1. hydroxylated α-Al2O3(0001), with 15.3 bridging OH per nm², reaction O-AlMeCl* + H2O2 → O-AlCl(OMe)* + H2O (oxidant's insertion; following O-H* + AlMe2Cl → O-AlMeCl* + CH4; the grafted Al is bonded to one O and two OH of the surface), 1.37 nm² cell: rev-vdW-DF2//r2SCAN+rVV10 (remark: not checked against measurements) maximum rise in energy from any state to a later one on the full reaction and desorption profile 0.58 eV